initially bare Al(110), then modified (added O: 13.3 per nm²), recoil ejection of O from the surface, kick along the outward normal to the O atom, which has 2 O-Al bonds to the surface and is outermost, 0.90 nm² cell at 0 K
functional: DFT (r2SCAN)
⟨d(O-Al)⟩ to the surface before the kick: 1.70 Å
q(O) of the kicked atom (Bader partitioning, before recoil): -1.62 e
pre-recoil average Bader net charge of the aluminum atoms bonded to it: 2.47 e